{"formula": "Ga2O3 with an amorphous structure", "case": "Ga atom (bonded to 4 O; 3.69 Å from the defect) (the higher in coupling of 2 such) at an O vacancy holding two H (charge +2; as one H on metal and a hydroxyl; the missing O was bonded to 4 Ga; nearest metals Ga at 1.8 Å, Ga at 2.1 Å, Ga at 2.2 Å, Ga at 2.4 Å and Ga at 3.3 Å)", "xc": "r2SCAN", "remark": "such values missed their lab check; a learned potential made the glass", "C_Q(⁷¹Ga) [MHz]": -12.7, "quadrupolar asymmetry parameter ηQ": 0.17}
{"formula": "reduced-density amorphous InGaZnO4 (ρ = 5.53 g cm⁻³)", "case": "Ga atom (bonded to 4 O; 3.45 Å from the defect) at an O vacancy holding one H (charge +1; as H on metal; the missing O was bonded to 1 Ga and 2 Zn; nearest metals Ga at 1.7 Å, Zn at 1.8 Å, Zn at 2.4 Å, Zn at 3.3 Å and Zn at 3.4 Å)", "xc": "r2SCAN", "remark": "such values missed their lab check; a learned potential made the glass", "C_Q(⁷¹Ga) [MHz]": 19.2, "quadrupolar asymmetry parameter ηQ": 0.71}
{"formula": "a-InGaZnO (In:Ga:Zn = 1:2:1)", "case": "Ga atom (bonded to 5 O at 1.85 to 1.98 Å), sample 3, generated by quenching, no defect introduced", "xc": "HSE06 on r²SCAN geometries", "remark": "such values missed their lab check; a learned potential made the glass; the sign means little, as η is near 1", "C_Q(⁷¹Ga) [MHz]": 12.9}